monoclinic Ga3Al2N2P3 (Cm, #8) was studied in SevenNet-0 (machine-learned potential), where its Hill shear modulus equals 33.69 GPa, its isotropic Young's modulus in the Voigt–Reuss–Hill (VRH) scheme equals 88.79 GPa, its Voigt-Reuss-Hill Poisson ratio ν_VRH equals 0.318, its hardness (Vickers, empirical estimate) equals 5.087 GPa, its polycrystalline longitudinal sound velocity equals 5.797 km/s and its aggregate shear-wave velocity V_S equals 2.995 km/s.
Within PET-OMat-S (machine-learned potential), CoCuAl (I4mm) is found to have a Hill shear modulus of 67.79 GPa, an isotropic Young's modulus in the Voigt–Reuss–Hill (VRH) scheme of 177.1 GPa, an elastic stiffness coefficient c11 of 201.8 GPa, an elastic stiffness coefficient c12 of 128.4 GPa, an elastic stiffness coefficient c13 of 133.1 GPa and an elastic stiffness coefficient c33 of 179.7 GPa.
Within r2SCAN, tetragonal Sr4ZnCdSn4O2S12 (P-4, #81) (on the lattice of Sr4ZnCdGe4O2S12) is found to have a Hill shear modulus of 20.43 GPa, an isotropic Young's modulus in the Voigt–Reuss–Hill (VRH) scheme of 55.18 GPa, an elastic stiffness coefficient c11 of 90.16 GPa, an elastic stiffness coefficient c12 of 51.87 GPa and an elastic stiffness coefficient c13 of 40.81 GPa.
Within SevenNet-l3i5 (machine-learned potential), hexagonal Hf6HgBi2 (P-62m, #189) (remark: doubtful: it relaxed to a cell whose proportions differ from the given one's by over 8%) is found to have a Hill shear modulus of 25.24 GPa, an isotropic Young's modulus in the Voigt–Reuss–Hill (VRH) scheme of 70.57 GPa, an elastic stiffness coefficient c11 of 140.8 GPa, an elastic stiffness coefficient c12 of 106.1 GPa, an elastic stiffness coefficient c13 of 102.2 GPa and an elastic stiffness coefficient c33 of 135.0 GPa.
C15 ZrCo2 (Fd-3m, #227) was studied in EAM (force field), where its Hill shear modulus equals 64.02 GPa, its isotropic Young's modulus in the Voigt–Reuss–Hill (VRH) scheme equals 169.8 GPa, its elastic stiffness coefficient c11 equals 228.1 GPa, its elastic stiffness coefficient c12 equals 129.6 GPa, its elastic stiffness coefficient c44 equals 76.33 GPa and its Voigt-Reuss-Hill Poisson ratio ν_VRH equals 0.326. In experiments on it, the C11 is 233 GPa.
Within SevenNet-0 (machine-learned potential), triclinic TiNbPt14 (P-1, #2) is found to have a Hill shear modulus of 42.19 GPa, an isotropic Young's modulus in the Voigt–Reuss–Hill (VRH) scheme of 119.1 GPa, a Voigt-Reuss-Hill Poisson ratio ν_VRH of 0.412, a polycrystalline longitudinal sound velocity of 3.853 km/s, an aggregate shear-wave velocity V_S of 1.492 km/s and an elastic Debye temperature θ_D of 201.0 K.
rhombohedral Sn3Si3N8 (R3, #146) was studied in PET-OMat-S (machine-learned potential), where its Hill shear modulus equals 80.55 GPa, its isotropic Young's modulus in the Voigt–Reuss–Hill (VRH) scheme equals 208.9 GPa, its elastic stiffness coefficient c11 equals 270.5 GPa, its elastic stiffness coefficient c12 equals 94.45 GPa, its elastic stiffness coefficient c13 equals 113.1 GPa and its elastic stiffness coefficient c33 equals 382.9 GPa.
Within MACE-MPA-0 (machine-learned potential), cubic LuNbCo4 (F-43m, #216) is found to have a Hill shear modulus of 41.19 GPa, an isotropic Young's modulus in the Voigt–Reuss–Hill (VRH) scheme of 112.3 GPa, an elastic stiffness coefficient c11 of 177.8 GPa, an elastic stiffness coefficient c12 of 116.0 GPa, an elastic stiffness coefficient c44 of 49.96 GPa and a Voigt-Reuss-Hill Poisson ratio ν_VRH of 0.363.
Within LDA, hexagonal SrLiAs (P63/mmc, #194) is found to have a Hill shear modulus of 38.23 GPa, an isotropic Young's modulus in the Voigt–Reuss–Hill (VRH) scheme of 90.27 GPa, an elastic stiffness coefficient c11 of 108.2 GPa, an elastic stiffness coefficient c12 of 20.34 GPa and an elastic stiffness coefficient c13 of 26.23 GPa.
tetragonal Ni4Ag (I4/m, #87) was studied in EAM (force field), where its Hill shear modulus equals 38.33 GPa, its isotropic Young's modulus in the Voigt–Reuss–Hill (VRH) scheme equals 104.0 GPa, its elastic stiffness coefficient c11 equals 163.2 GPa, its elastic stiffness coefficient c12 equals 85.32 GPa, its elastic stiffness coefficient c13 equals 112.6 GPa and its elastic stiffness coefficient c33 equals 147.6 GPa.
CdSnBi2 (P4/mmm) was studied in PET-OMat-S (machine-learned potential), where its Hill shear modulus equals 8.77 GPa, its isotropic Young's modulus in the Voigt–Reuss–Hill (VRH) scheme equals 24.80 GPa, its elastic stiffness coefficient c11 equals 58.06 GPa, its elastic stiffness coefficient c12 equals 54.32 GPa, its elastic stiffness coefficient c13 equals 28.06 GPa and its elastic stiffness coefficient c33 equals 92.04 GPa.
rhombohedral PtCo2Ge4 (R-3m, #166) was studied in MACE-MPA-0 (machine-learned potential), where its Hill shear modulus equals 47.15 GPa, its isotropic Young's modulus in the Voigt–Reuss–Hill (VRH) scheme equals 127.9 GPa, its elastic stiffness coefficient c11 equals 178.1 GPa, its elastic stiffness coefficient c12 equals 129.3 GPa, its elastic stiffness coefficient c13 equals 113.3 GPa and its elastic stiffness coefficient c33 equals 284.2 GPa.